Q: What does PBE0-D3(BJ) give for gaseous ReCp(CO)2(NH3)?
A: The shortest Re-C distance (centre to ligand) is 1.884 Å, the longest Re-C distance (centre to ligand) is 2.317 Å, the Re-N distance (centre to ligand) is 2.204 Å, the intrinsic atomic orbital charge on the central Re is 0.56 e and the Bader charge on the central Re is 1.16 e.

Task: estimate the PBE0-D3(BJ) result for gaseous ReCp(CO)2(NMe3).
Answer: shortest Re-C distance (centre to ligand) 1.880 Å, longest Re-C distance (centre to ligand) 2.325 Å, Re-N distance (centre to ligand) 2.239 Å, intrinsic atomic orbital charge on the central Re 0.56 e and Bader charge on the central Re 1.18 e

Task: estimate the PBE0-D3(BJ) result for gaseous ReCp(CO)2(N2).
Answer: shortest Re-C distance (centre to ligand) 1.904 Å, longest Re-C distance (centre to ligand) 2.302 Å, Re-N distance (centre to ligand) 1.967 Å, intrinsic atomic orbital charge on the central Re 0.60 e and Bader charge on the central Re 1.25 e

Task: estimate the PBE0-D3(BJ) result for gaseous ReCp(CO)2(py) (py: pyridine).
Answer: shortest Re-C distance (centre to ligand) 1.885 Å, longest Re-C distance (centre to ligand) 2.320 Å, Re-N distance (centre to ligand) 2.130 Å, intrinsic atomic orbital charge on the central Re 0.59 e and Bader charge on the central Re 1.21 e

Q: What does PBE0-D3(BJ) give for gaseous Re(CF3)(CO)5?
A: The shortest Re-C distance (centre to ligand) is 1.978 Å, the longest Re-C distance (centre to ligand) is 2.220 Å, the intrinsic atomic orbital charge on the central Re is 0.43 e and the Bader charge on the central Re is 1.35 e.

Q: What does PBE0-D3(BJ) give for gaseous ReCp(C2H4)(CO)2?
A: The shortest Re-C distance (centre to ligand) is 1.893 Å, the longest Re-C distance (centre to ligand) is 2.303 Å, the intrinsic atomic orbital charge on the central Re is 0.67 e and the Bader charge on the central Re is 1.21 e.